hexagonal As2 Cr3 Fe3 Ge1 (P-62m, hexagonal), (10-10) surface, film 10.2 angstroms in thickness
functional: PBEsol
surface energy γ: 2.12 J m-2